DFT results

crystal; space group; system; method; remark; result
WNi₄Al₃; I4/mmm, tetragonal; +2% [001] uniaxial strain; r2SCAN meta-GGA; -; average volume per atom 12.4 Å³/atom
TiRu7; Fm-3m; -; optB86b-vdW; -; density of states within about 0.2 eV of the Fermi energy 1.103 states/eV per atom
TaNiPt; C2/m, monoclinic; at a pressure of 3 GPa; r2SCAN meta-GGA; -; "a 4.678 Å; lattice constant b 8.212 Å; c lattice constant 9.108 Å; ρ 16.50 g/cm^3; mean nearest-neighbour distance 2.575 Å; shortest Ta nearest-neighbour distance 2.498 Å"
GeClI; Pnma; -; HSE06@PBE; -; calculated minimum direct band gap 3.237 eV
K₅AgO₂Se; P4/mmm, tetragonal; -1% [001] uniaxial strain; DFT-LDA; -; electron effective mass 0.50 m_e
ErIrSi3; I4mm; +0.8% uniaxial strain along [001]; SevenNet-l3i5 (machine-learned potential); -; "E_strained − E_unstrained 0.298 meV/atom; uniaxial tensile stress (negative in compression) 0.699 GPa"
NbCrMo4; Cmmm; -; DFT (PBEsol); -; lowest optical-branch frequency at the BZ center (negative for an imaginary mode) 174.9 cm-1
CsGeO6Cl; P312; -; r2SCAN meta-GGA; -; average volume per atom 14.8 Å³/atom
Cs₂CaClI₃; Immm, orthorhombic; -; BEEF-vdW; doubtful; directional harmonic mean hole mass ⟨1/m_h*⟩⁻¹ 1.744 m_e
Ir2Pt2Ni3Al7; P4/mmm; -; MS-PBEl; -; density of states within about 0.4 eV of the Fermi energy 0.330 states/eV per atom
PbZn2O3; Immm; -; HSE06 hybrid DFT; -; "a 3.373 Å; lattice constant b 4.260 Å; c lattice constant 10.55 Å; ρ 8.455 g/cm^3; mean nearest-neighbour distance 2.127 Å; shortest Zn nearest-neighbour distance 1.986 Å"
NbTe₃; Cmcm, orthorhombic; -; DFT-LDA; -; average volume per atom 25.1 Å³/atom
LuHgPb; P63/mmc; -; HSE06 hybrid DFT; doubtful: the cell's symmetry or starting geometry may have kept it from a lower structure; average volume per atom 25.7 Å³/atom
HgMg7S6Se2; P3m1; -; DFT (PBEsol); -; incompressibility 56 GPa
CsZn4Bi2As; P4/mmm; -; DFT-LDA; -; average volume per atom 25.3 Å³/atom
Hf₂CSe MAX phase; -; -; DFT-LDA; -; formation energy from the elements -1.30 eV per atom
Cs₂CuAuC₄; P4/mmm, tetragonal; -; r2SCAN+D3(BJ); -; average volume per atom 28.4 Å³/atom
CdZnSnSe₄; I4̄, tetragonal; -; PET-OMat-S (machine-learned potential); -; "elastic modulus C44 22.58 GPa; Poisson's ratio (Voigt–Reuss–Hill average) 0.259; longitudinal wave velocity of the polycrystalline aggregate 3.123 km/s; polycrystalline shear wave velocity 1.781 km/s; Debye temperature from elastic wave velocities 192.9 K"
La₃NbO₇; Pnma, orthorhombic; under biaxial strain of -1.2% in the (100) plane; HSE06 hybrid DFT; doubtful; electron effective mass 1.67 m_e
Au4Al4TeSe7; Pm; -; SevenNet-l3i5 (machine-learned potential); -; average volume per atom 27.9 Å³/atom
Sc3Au5; P4/mmm; -; DFT (PBEsol); -; formation energy from the elements -0.83 eV per atom
CaHf₂Pt₃; P4/mmm, tetragonal; -; HSE06 hybrid DFT; doubtful: it includes the strain energy of another functional's geometry; formation energy from the elements -1.14 eV per atom
HgGeSe; P21/m; -; PET-OMat-S (machine-learned potential); doubtful: it relaxed to a cell whose proportions differ from the given one's by over 8%; lowest optical-branch frequency at the BZ center (negative for an imaginary mode) 13.29 cm-1
MgCdSc3Ag; I4/mmm; -2% biaxial strain in the (110) plane; r2SCAN meta-GGA; -; average volume per atom 21.1 Å³/atom